| Crystal | Symmetry | System | Theory | Result |
|---|---|---|---|---|
| TiPt3Se8 | P-3m1, #164 | - | r2SCAN+D3(BJ) | cell parameter a 3.687 angstrom; c-axis lattice parameter 21.89 angstrom |
| beta1-Cu3Al | Fm-3m, #225 | Li_{Al}, substitution level 1/8 | DFT-r2SCAN | cell parameter a 5.772 angstrom; mean distance between the dopant and its 8 nearest neighbours 2.489 angstrom; atomic volume change ΔΩ/Ω_0 -0.515 % |